Simulation summary

MgCdSe2 (Pna21) was studied in r2SCAN+rVV10, without spin-orbit coupling, over all directions, where its electron band mass equals 0.19 mₑ.